First-principles data

Sb2Se2Te (R3m, No. 160), sulfur dopant on a selenium site (S_Se) (6-fold site), 1-in-14 replacement | rVV10 | ΔE_sub: -0.16 eV
CN2Ti2V (I4mm, No. 107), oxygen dopant on a carbon site (O_C), 1-in-5 replacement | HSE06 (remark: doubtful: it includes the strain energy of another functional's geometry) | ΔE_sub: -6.03 eV
CuMoO4-III (P-1), As substituting for Cu, 1 in 4 | PBEsol (remark: not the ground state) | ΔE_sub: -1.19 eV
BaO4SnSr (Cmcm, No. 63), silver dopant on a strontium site (Ag_Sr), 1-in-6 replacement | r2SCAN | ΔE_sub: 7.42 eV
MnRuCoGa (F-43m), Sn substituting for Ga, 1 in 8 | PBEsol | ΔE_sub: 0.79 eV
Ba2CuGe4Pt3 (C222, No. 21), nickel dopant on a platinum site (Ni_Pt) (4-fold site), 1-in-9 replacement | PBEsol | ΔE_sub: 0.83 eV
β-InSe (P63/mmc, No. 194), tin dopant on a selenium site (Sn_Se), 1-in-16 replacement | vdW-DF2 (remark: doubtful) | ΔE_sub: 2.19 eV
Al2F2K2O3 (C2/m, No. 12), phosphorus dopant on an oxygen site (P_O) (4-fold site), 1-in-12 replacement | r2SCAN | ΔE_sub: 6.64 eV